B3LYP-D4/C-PCM with 12 explicit outer waters gives the aqueous [VOF(H2O)4]⁺ ion (octahedral structure, 2S + 1 = 2) a mean bond length from V to F of 1.890 Å, a mean bond length from V to oxo of 1.591 Å, a mean bond length from V to water of 2.125 Å, a number of hydrogen bonds donated to the outer waters of 8 and a number of hydrogen bonds accepted from the outer waters of 3.
B3LYP-D4/C-PCM with 12 explicit outer waters gives the neutral complex [VOF2(OH)(H2O)2] in water (octahedral, spin multiplicity 1) (remark: a species may have a lower form) a mean bond length from V to F of 1.849 Å, a mean bond length from V to oxo of 1.575 Å, a mean bond length from V to hydroxide of 1.755 Å, a mean bond length from V to water of 2.248 Å, a number of hydrogen bonds donated to the outer waters of 5 and a number of hydrogen bonds accepted from the outer waters of 5.
B3LYP-D4/C-PCM with 12 explicit outer waters gives the aqueous species VF5(H2O)²⁻ (oct., spin mult. 3) a mean bond length from V to F of 1.946 Å, a mean bond length from V to water of 2.115 Å, a number of hydrogen bonds donated to the outer waters of 2 and a number of hydrogen bonds accepted from the outer waters of 9.
B3LYP-D4/C-PCM with 12 explicit outer waters gives the aqueous species VO2F2(OH)²⁻ (trigonal bipyramid, spin singlet) a mean bond length from V to F of 1.938 Å, a mean bond length from V to oxo of 1.636 Å, a mean bond length from V to hydroxide of 1.902 Å, a number of hydrogen bonds donated to the outer waters of 1 and a number of hydrogen bonds accepted from the outer waters of 9.